First-principles data

When a C atom (in C4H10Ga; bonded to 3 H and C; one of 2 alike) of reacted GaEt3 (split into C4H10Ga (on O) and C2H5CuO (with CuO from the slab, with no bond to the surface)) on bare Cu2O(111) (coverage 0.81 per nm²) is calculated with HSE06 ΔSCF on r²SCAN+rVV10 geometries (remark: its lab check passed, but had no case like this; another termination may be more stable; the surface is metastable, as it has a lower form; includes a rearrangement of the slab; other products may be lower), the binding energy E<sub>b</sub> of the carbon 1s level with respect to the vacuum level of the surface without adsorbates (calibrated to one measured line) is 289.60 eV. When the point defect Sn<sub>Al</sub> in OsAl (Pm-3m) (element-rich limits at μ<sub>i</sub> = μ<sub>i</sub>(pure element) or where a vacancy formation energy reaches zero, other compounds neglected) is calculated with RPBE on r²SCAN geometries (remark: not checked against measurements), the Sn impurity formation energy in the Os-rich limit, referenced to bulk Sn is 1.22 eV and the Sn impurity formation energy in the Al-rich limit, referenced to bulk Sn is 1.95 eV. When the reactant complex of the gas-phase oxidative addition Rh(C2H4)Cp + HBr → RhH(C2H4)CpBr (S = 0) is calculated with PBE0-D3(BJ)//ωB97X-D3(BJ) (remark: not checked against measurements), the relative enthalpy ΔH at 298 K (isolated reactants taken as zero) is -58.6 kJ/mol. When Ge<sub>C</sub>-B<sub>C</sub> in cubic diamond (carbon) (charge 0, C3v symmetry, atom: the defect's B, with 3 C and 1 Ge as neighbours) is calculated with PBEsol at r²SCAN's lattice, the Einstein wavenumber ν̃_E in the stiffest direction with the remaining atoms held fixed is 1018 cm^-1. We ran hybrid DFT (HSE06) on Ca on Zr's site next to Cl on O's site in monoclinic ZrO2 (P21/c) (charge 0, spin 1/2, on the O site with 3 Zr at a mean 2.09 Å, about C1 symmetry, nucleus: Ca with 6 O at 2.17 to 2.44 Å and 1 Cl at 2.59 Å, part of the defect, 2.31 Å from the atom with the most spin) (remark: this charge is never the stable one; the isotropic part lacks core polarization) and found that its A<sub>iso</sub>(⁴³Ca) is 2.69 MHz and its anisotropic ⁴³Ca hyperfine constant b (A∥ = a + 2b) is -0.37 MHz. We ran harmonic transition-state theory on optB88-vdW//rev-vdW-DF2 on the reaction TaHCp2(NH)* → TaHCp2* + NH* on N-terminated ε-TaN(10-11) (remark: the same calculation in rev-vdW-DF2 missed its lab check on barriers; an adsorbate's ring lies on the surface, and has nearly left its metal) and found that its 300 °C reverse rate constant per site at unit coverages, log10(k/s⁻¹) is 1.6. We ran DFT (r2SCAN) on an In atom (bonded to 6 O; 3.82 Å from the defect) at an O vacancy (charge +2; the missing O was bonded to 2 Ga and 1 Zn; nearest metals Zn at 2.1 Å, Ga at 2.4 Å, Zn at 2.9 Å, Ga at 2.9 Å and In at 3.1 Å) in amorphous form of InGaZnO<sub>4</sub> (remark: such values missed their lab check, which had only other elements; a learned potential made the glass) and found that its ¹¹⁵In quadrupolar coupling constant C_Q is -155 MHz and its EFG asymmetry parameter η is 0.53. We ran DFT (r2SCAN) on an O atom (bonded to 2 In and 1 Ga; 3.33 Å from the defect) at an O vacancy (charge +2; the missing O was bonded to 1 In and 2 Ga; nearest metals In at 2.4 Å, Ga at 2.5 Å, Ga at 2.6 Å, Ga at 2.8 Å and Ga at 3.2 Å) in amorphous indium gallium oxide with an atomic In:Ga ratio of 1:2 (remark: such values missed their lab check; a learned potential made the glass; includes a lasting rearrangement of the glass) and found that its nuclear quadrupole coupling constant C_Q of ¹⁷O is 4.62 MHz and its EFG asymmetry parameter η is 0.74. When OH⁻ attack with Si–N bond breaking at the SiF<sub>2</sub>-NH site of a SiF<sub>2</sub>NH(SiH<sub>2</sub>NH)<sub>3</sub> ring cluster representing silicon nitride in aqueous medium (explicit solvation by 3 further H2O, 1 mol dm⁻³ etchant, associative mechanism as an alternative to the lowest route found) is calculated with PBE0-D3(BJ)/SMD//B3LYP-D4 (remark: this method missed its lab check; ωB97M-V's Si-N barriers are far below those from measured etch rates), the Gibbs free energy of activation ΔG‡ at 25 °C for the greatest climb from the reactants or any previously reached minimum is 58.3 kJ/mol. When the O-site F dopant in a-Ga<sub>2</sub>O<sub>3</sub> (average over sites) is calculated with HISS (remark: a learned potential made the glass; not checked against measurements), the Fermi level, counted upwards from the conduction band minimum, at which the ion takes two electrons and parts into a neutral O vacancy and a distant ion (charge +1) is -0.46 eV. We ran PBEsol ΔSCF on r²SCAN+rVV10 geometries on a C atom (in C2H5O; bonded to 3 H and C) of reacted EtOH (split into C2H5O (on Hf) and H (on O)) on bare a-HfO<sub>2</sub> (θ = 0.84 nm⁻²) (remark: its lab check passed, but had no case like this; one small patch, and a learned potential made the glass; other products may be lower) and found that its binding energy E<sub>b</sub> of the carbon 1s level with respect to the vacuum level of the surface without adsorbates (calibrated to one measured line) is 290.19 eV. We ran binary-encounter-Bethe (BEB) theory on G0W0 levels//ωB97X-D3(BJ) on gaseous MnOBr2 (name: dibromooxomanganese) (remark: not checked against measurements) and found that its σ<sub>max</sub> (total electron-impact ionization) is 12.6 Å² and its electron energy E<sub>max</sub> at peak ionization cross section is 74 eV. When Ir/Au(111) (single adatom, B step, triangular microfacet) is calculated with r²SCAN+rVV10 (remark: the adatom is metastable, as it's lower once it enters or rearranges the surface; functionals disagree on its spin), the total-energy difference, adatom at the base of the step minus adatom on the terrace is -1.152 eV. When gaseous Hf(NEtMe)4 (name: tetrakis(ethylmethylamido)hafnium (TEMAH)) is calculated with binary-encounter-Bethe (BEB) theory on G0W0 levels//ωB97X-D3(BJ) (remark: not checked against measurements), the σ<sub>max</sub> (total electron-impact ionization) is 52.8 Å² and the electron energy E<sub>max</sub> at peak ionization cross section is 72 eV. When gaseous RhMeF2 (name: difluoro(methyl)rhodium) is calculated with binary-encounter-Bethe (BEB) theory on Hartree-Fock orbitals with an ωB97M-V threshold (remark: not checked against measurements), the total electron ionization cross section at 12 eV is 0.0655 Å² and the total electron ionization cross section at 15 eV is 0.333 Å². When a wurtzite-type Al<sub>0.67</sub>Sc<sub>0.33</sub>N(0001) capacitor with Ti-terminated TiN(111) electrodes at zero bias (8 cation planes thick, ordered alloy with zigzag chains of the rarer cation, rock-salt TiN strained to fit the film, abrupt single-domain model, with Sc in place of all the outermost cations at its top interface, polarized away from the top interface) is calculated with r²SCAN+rVV10 (remark: the same calculation in HSE06 missed its lab check; the electrode is strained by up to 5.6%; carriers spilled into the film in r2SCAN+rVV10, so barriers and fields reflect a pinned band edge, not the interface), the electron injection barrier at the electrode from which the polarization points away is -0.64 eV, the Φ<sub>n</sub> (P pointing toward the interface) is 1.87 eV, the hole barrier height for polarization directed away from the interface is 4.19 eV and the depth of the valence-band maximum below the electrode Fermi level (P toward the interface) is 1.68 eV. We ran transition-state theory on PBEsol with r²SCAN+rVV10's prefactor on the isolated Pt adatom on Ir(111) at an A step (square microfacet) (remark: the same calculation in r2SCAN+rVV10 missed its lab check on barriers) and found that its rate constant k(25 °C) per path for hops along the step's lower edge is 0.0015 s⁻¹, its rate constant k(100 °C) per path for hops along the step's lower edge is 1.9 s⁻¹, its rate constant k(250 °C) per path for hops along the step's lower edge is 6300 s⁻¹ and its rate constant k(400 °C) per path for hops along the step's lower edge is 570000 s⁻¹. We ran r²SCAN ΔSCF on r²SCAN+rVV10 geometries on a surface Mg atom (bonded to 5 O, and to Cl of the adsorbate; 0.1 Å above the adsorbate-free surface's top heavy atom; one of 3 alike) beside intact adsorbed SiHCl3 on bare MgO(100) (coverage 0.71 per nm²) (remark: its lab check passed, but had no case like this; its calibration, in a metal, may not carry over; a bond of the surface opens) and found that its binding energy E<sub>b</sub> of the magnesium 2p3/2 level with respect to the vacuum level of the surface without adsorbates (calibrated to one measured line) is 53.90 eV. We ran DFT (r2SCAN) on an O atom (bonded to 4 Al at 1.84 to 2.08 Å; 2.5 Å from the defect's centre; 4.4 Å into the amorphous Al2O3 from the electrode's outer plane) at an O vacancy (3.7 Å into the amorphous Al2O3 from the electrode's outer plane) in a stack of amorphous Al2O3 between Mo(110) electrodes with 6.2 more O per nm² (remark: one small model of the interface; the stack has a lower, rebuilt form) and found that its ground-state QTAIM charge of O is -1.78 e and its electron gain Δn at the core-hole site (bands within ~1 eV of E<sub>F</sub>) is 0.00. When N<sub>O</sub>-Ca<sub>Y</sub> in cubic yttria (Ia-3) (charge +2, C1 symmetry, local vibrational mode: the only one, mainly a stretch of O-N) is calculated with DFT (r2SCAN), the fraction of the mode's kinetic energy localized on the defect's N atom is 0.54, the fractional contribution to the kinetic energy of the mode from one oxygen atom located 1.27 Å from the defect nitrogen is 0.46 and the displacement angle θ relative to ⟨110⟩ (defect N) is 6 degrees. When one extra La atom in Al<sub>2</sub>La (Fd-3m) (Al-site kick-out, with the displaced Al kept in the cell) is calculated with PBEsol + defect scattering theory (remark: not checked against measurements; less reliable, as a host atom has left its site), the specific residual resistivity (dilute limit) is 75.8 μΩ cm per at.%. When the gas-phase reaction e + SnCl<sub>3</sub>(NSi<sub>2</sub>H<sub>6</sub>) → SnCl<sub>3</sub> + NSi<sub>2</sub>H<sub>6</sub>⁺ + 2e with rearrangement of the cation is calculated with CCSD(T)//ωB97X-D3(BJ) (remark: not checked against measurements), the minimum energy thermochemically required for the reaction at 0 K is 9.26 eV. When the reaction HfCpNCl* → HfCpCl* + N* on Hf/N-terminated HfN(100) is calculated with RPBE//rev-vdW-DF2 (remark: this method puts whole depositions too far uphill), the reaction energy for separately adsorbed reactants and products is 2.11 eV. When Ir on Zn's site in wurtzite ZnO (P63mc) (charge +1, spin 1, about Cs symmetry, nucleus: Zn with 4 O at 1.96 to 1.97 Å, 3.43 Å from the atom with the most spin, mean of 2 alike) is calculated with PBEsol on HSE06 geometries (remark: the isotropic part lacks core polarization), the ⁶⁷Zn Fermi contact parameter a is 6.73 MHz and the b(⁶⁷Zn) (hyperfine convention A∥ = a + 2b) is 0.57 MHz. When cleavage on the (001) plane of TiO2 (I41/amd) (anatase structure, cut between atomic planes 1.58 Å apart, with O outermost on both sides) is calculated with DFT (r2SCAN) (remark: not checked against measurements), the relaxed W<sub>sep</sub> (1×1 cell, total for the two surfaces) is 2.35 J m-2, the rigid W<sub>sep</sub> (both faces together, unrelaxed) is 2.69 J m-2, the ideal cleavage strength (rigid separation) is 25.0 GPa, the opening δ at σ<sub>max</sub> is 0.36 Å and the unrelaxed work of separation per bond broken is 1.20 eV. We ran DFT (r2SCAN) on the point defect Co<sub>Si</sub> in titanium monosilicide (Pnma) (element-rich limits at μ<sub>i</sub> = μ<sub>i</sub>(pure element) or where a vacancy formation energy reaches zero, other compounds neglected) (remark: not checked against measurements) and found that its Co impurity formation energy in the Ti-rich limit, referenced to bulk Co is -0.29 eV and its Co impurity formation energy in the Si-rich limit, referenced to bulk Co is 1.32 eV. We ran G0W0@ωB97X-D3(BJ)//ωB97X-D3(BJ) on gaseous SiFBrI2 (name: bromofluorodiiodosilane) (remark: not checked against measurements) and found that its binding energy of occupied level 12, counted from the highest, with levels of like energy grouped is 21.6 eV, its binding energy of occupied level 13, counted from the highest, with levels of like energy grouped is 22.4 eV, its binding energy of occupied level 14, counted from the highest, with levels of like energy grouped is 25.0 eV and its binding energy of occupied level 15, counted from the highest, with levels of like energy grouped is 37.8 eV. When the point defect Li<sub>C</sub> in 4H-silicon carbide (4H polytype, C k site, charge state +1, off-site Li resembling an interstitial-vacancy pair, free-carrier scattering neglected, defect concentration 1×10²⁰ cm⁻³, directionally averaged) is calculated with PBEsol (partly with r²SCAN force constants) + T-matrix and Boltzmann transport (remark: the same calculation in r2SCAN missed its lab check on dopants that give free carriers; the defect's scattering is probably a little low; from a small supercell, whose images affect the defect strongly; sensitive to a small gap between the defect's levels), the lattice thermal conductivity at 300 K with defect scattering from force-constant changes only is 125 W/(m·K). When ZrBr<sub>4</sub>/D0_23-ZrAl<sub>3</sub>(110) (Al-terminated) is calculated with optB88-vdW//rev-vdW-DF2 (remark: the same calculation in rev-vdW-DF2 missed its lab check), the ΔE<sub>ads</sub> (negative for stable adsorption) is -2.50 eV and the E<sub>form</sub> (ref. Zr(s), HBr(g), H<sub>2</sub>(g)) is -8.33 eV. We ran HSE06-D3(BJ)//r²SCAN+rVV10 on the etch step (*Ge)GeF3 + HCl(g) → *GeH + GeClF3(g) (HCl breaking the last Ge-Ge back bond; once the site has reacted with 2 F2) on Ge(111) whose top-layer Ge atoms each carry one F (surface unit cell of 1.25 nm²) (remark: not checked against measurements; an adsorbed atom starts beneath the surface; other bonds change too) and found that its ΔE<sub>r</sub> from isolated reactants to desorbed products is 0.88 eV and its E(adsorbed products) − E(separated reactants) is 0.36 eV. When V_Si in c-silicon (in the q = +2 charge state) is calculated with r²SCAN + T-matrix (remark: not checked against measurements; the change in the bonds probably reaches beyond the atoms calculated; a lower structure may have been missed; this charge state may not be the stable one; rough, as an atom is too loosely held to be harmonic; sensitive to a small gap between the defect's levels), the lowest resonant phonon-scattering frequency, sharp or broad, from the scattering phase shifts is 2.3 THz. We ran transition-state theory on RPBE//r²SCAN+rVV10 on the reaction N-H* + TiBr4 → N-TiBr3* + HBr (first ligand exchange) on TiN(111) surface with every next-layer N site occupied by NH (surface cell area 0.93 nm²) (remark: r2SCAN+rVV10 missed its lab check on barriers; a higher saddle may lie on the way; a lower path may exist) and found that its log10 of the surface reaction rate constant in s⁻¹, starting from the adsorbed state, at 400 °C is 0.5.